{"compound": "rhombohedral Zn2Ni3In", "space_group": "R-3m", "method": "PET-OMat-S (machine-learned potential)", "Hill-averaged shear modulus GH [GPa]": 29.57, "E_Hill [GPa]": 81.06, "single-crystal elastic constant C11 [GPa]": 159.5, "single-crystal elastic constant C12 [GPa]": 100.8, "single-crystal elastic constant C13 [GPa]": 81.24, "single-crystal elastic constant C33 [GPa]": 117.4}
{"compound": "Cu2In2SeSTe2", "space_group": "C2", "method": "DFT (PBEsol)", "Hill-averaged shear modulus GH [GPa]": 21.91, "E_Hill [GPa]": 58.44, "maximum phonon frequency at Γ (simulation cell) [cm^-1]": 287.0, "Hill-averaged Poisson ratio": 0.334, "polycrystalline longitudinal elastic wave velocity vl [km s⁻¹]": 3.885, "shear sound speed (polycrystalline) [km s⁻¹]": 1.941}